First-principles data

Calculations on initially bare Ru(0001), after adsorbing 4.0 Cl per nm² (0.76 nm² cell) with rev-vdW-DF2//r²SCAN+rVV10 (remark: r2SCAN+rVV10 missed its lab check on level shifts) yield a WF of 5.06 eV and a Δφ vs. the unmodified surface of -0.17 eV.
With RPBE on rescaled r²SCAN geometries, we obtain for a freestanding 0.67 nm (110) film of Rh (Fm-3m) (5 atomic planes, ordered array of 9.8 F adatoms per nm² on the upper surface) (remark: this method missed its lab check on elements' work functions) an electron work function W, mean of the top and bottom sides of 5.74 eV.
Calculations on an adlayer of SiCl on Si-terminated TiSi(210) (axes b < c < a) (0.97 nm² cell) with rev-vdW-DF2 yield a work function at an adsorbate density of 6.2 nm⁻² of 5.14 eV, a mean Bader charge per adsorbate at 6.2 per nm² of -0.26 e, a work function at an adsorbate density of 7.2 nm⁻² of 5.45 eV, a mean Bader charge per adsorbate at 7.2 per nm² of -0.25 e, a work function at an adsorbate density of 9.2 nm⁻² of 5.44 eV and a mean Bader charge per adsorbate at 9.2 per nm² of -0.22 e.
With rev-vdW-DF2, we obtain for an adlayer of CN on Ni/Si-terminated NiSi(010) (axes b < a < c) (1.16 nm² cell) (remark: lies above a mixture of thinner and denser layers in rev-vdW-DF2) a work function at an adsorbate density of 8.7 nm⁻² of 7.38 eV, a mean Bader charge per adsorbate at 8.7 per nm² of -0.74 e, a work function at an adsorbate density of 10.4 nm⁻² of 8.30 eV and a mean Bader charge per adsorbate at 10.4 per nm² of -0.67 e.
With rev-vdW-DF2, we obtain for Al adatom layer on Al-terminated RuAl(100) (periodic surface cell of 1.07 square nanometres) (remark: lies above a mixture of thinner and denser layers in rev-vdW-DF2) a work function at an adsorbate density of 3.7 nm⁻² of 4.21 eV, a mean Bader charge per adsorbate at 3.7 per nm² of -0.07 e, a work function at an adsorbate density of 5.6 nm⁻² of 4.22 eV, a mean Bader charge per adsorbate at 5.6 per nm² of -0.06 e, a work function at an adsorbate density of 7.4 nm⁻² of 4.17 eV and a mean Bader charge per adsorbate at 7.4 per nm² of -0.03 e.
Calculations on a free-standing 0.55 nm diameter [100] nanowire of Al (Fm-3m) (6 atoms per repeat) with PBEsol on rescaled r²SCAN geometries (remark: this method missed its lab check on elements' work functions; partly reconstructed from the ideal cut) yield a work function Φ of 3.77 eV.
Calculations on an adlayer of atomic Br on Mo/N-terminated β-Mo2N(001) (1.08 nm² cell) with rev-vdW-DF2 yield a work function at an adsorbate density of 0.9 nm⁻² of 4.25 eV, a mean Bader charge per adsorbate at 0.9 per nm² of -0.53 e, a work function at an adsorbate density of 1.9 nm⁻² of 4.31 eV, a mean Bader charge per adsorbate at 1.9 per nm² of -0.52 e, a work function at an adsorbate density of 3.7 nm⁻² of 4.58 eV and a mean Bader charge per adsorbate at 3.7 per nm² of -0.51 e.
With rev-vdW-DF2, we obtain for an adsorbed CH<sub>3</sub>O layer on Sc/Si-terminated ScSi(010) (lattice constants c < a < b) (periodic surface cell of 1.16 square nanometres) (remark: the program warned about an electronic state) a work function at an adsorbate density of 4.3 nm⁻² of 3.18 eV, a mean Bader charge per adsorbate at 4.3 per nm² of -0.70 e, a work function at an adsorbate density of 6.0 nm⁻² of 3.65 eV, a mean Bader charge per adsorbate at 6.0 per nm² of -0.65 e, a work function at an adsorbate density of 6.9 nm⁻² of 3.66 eV and a mean Bader charge per adsorbate at 6.9 per nm² of -0.66 e.
With rev-vdW-DF2, we obtain for the copper (111) surface with adsorbed CN (periodic surface cell of 0.9 square nanometres) a work function at an adsorbate density of 1.1 nm⁻² of 5.71 eV, a mean Bader charge per adsorbate at 1.1 per nm² of -0.59 e, a work function at an adsorbate density of 4.4 nm⁻² of 7.30 eV, a mean Bader charge per adsorbate at 4.4 per nm² of -0.54 e, a work function at an adsorbate density of 5.5 nm⁻² of 7.25 eV and a mean Bader charge per adsorbate at 5.5 per nm² of -0.54 e.
With rev-vdW-DF2, we obtain for a layer of N adatoms on Si-terminated RhSi (011) (MnP-type, axes b < a < c) (periodic surface cell of 1.58 square nanometres) (remark: the surface itself rearranges; at best metastable in rev-vdW-DF2; may be far too high, as forms that rebuild the surface were set aside) a work function at an adsorbate density of 12.6 nm⁻² of 5.62 eV and a mean Bader charge per adsorbate at 12.6 per nm² of -1.68 e.
Calculations on a free-standing [100] nanowire (d = 1.02 nm) of NbAs (I4<sub>1</sub>md) (Nb<sub>8</sub>As<sub>8</sub> per period, 16 atoms in total) with DFT-r2SCAN (remark: this method missed its lab check on elements' work functions; partly reconstructed from the ideal cut; magnetic here, unlike the bulk, perhaps spuriously) yield a work function Φ of 4.22 eV.
With PBEsol on rescaled r²SCAN geometries, we obtain for a freestanding 0.68 nm (110) film of WSi<sub>2</sub> (I4/mmm) (3 atomic planes, ordered array of 5.6 O adatoms per nm² on the upper surface) (remark: this method missed its lab check on elements' work functions) an electron work function W, mean of the top and bottom sides of 4.69 eV.